When the nitrogen self-interstitial neighboring an aluminum-for-gallium substitution in GaN (charge 0, spin 1/2, about C1 symmetry, nucleus: Ga with 4 N at 1.86 to 1.93 Å, 1.86 Å from the atom with the most spin) is calculated with PBEsol on HSE06 geometries, the nuclear quadrupole coupling constant (NQCC) of gallium-69 is 12.0 MHz and the spin-up minus spin-down electron count in the atom's Voronoi cell is 0.002 electrons.